Computed values

compound; space group; case; method; remark; result
YScAl2N4; R3m; (11-20) surface, 6.2 Å film; vdW-DF3-opt1; -; ionization energy 4.06 eV
Mo₄As₅P; Cm; -; PBEsol; -; E_form -0.28 eV/atom
TlHgInCl₆; P312; neutral Hᵢ center, 27-atom supercell; PBEsol; -; "net spin magnetization integrated over the cell 1 μB; largest local magnetic moment (spin contribution) 0.384 μB"
EuCuSb; P6₃/mmc; -; PBEsol+SOC; -; "electronic density of states near the Fermi level (within about 0.4 eV) 1.918 states/eV per atom; largest local magnetic moment (spin contribution) 6.521 μB; largest single-atom μ_orb (magnitude) 0.369 μB"
Hf₂SnS₄Se₂; Cm; two-dimensional crystal, 1 layer thick; HSE06+D3; doubtful; conduction band minimum below the vacuum level 5.18 eV
(110)-oriented Sr₂Rh surface; Fm3̄m; 10.2 Å thick film; r2SCAN; -; surface energy σ 0.61 J/m2
Hf₃Cu; P4/mmm; -; MS-PBEl; -; "electronic density of states near the Fermi level (within about 0.2 eV) 0.834 states/eV per atom; average band velocity magnitude at EF 2.709 10⁵ m/s"
HfRhGe; P31m; -; PBEsol; -; electronic density of states near the Fermi level (within about 0.4 eV) 0.585 states/eV per atom
Zr₂Ti₂NbN₅; R3m; neutral Nb_{Zr} center (site 2 of 2), 40-atom simulation cell, with respect to the elemental phases; r2SCAN+SOC; -; ΔEf 1.26 eV
PdBr₃; C2/m; two-dimensional crystal, 2-layer; HSE06+D3(BJ); -; work function 6.01 eV
Mn₃Ir₃Co₃PbSi₂; Imm2; -; PBEsol; -; bulk modulus B 218 GPa
CoPt5; Cmmm; (010) surface, 17.4 Å film; HSE06; -; work function 5.45 eV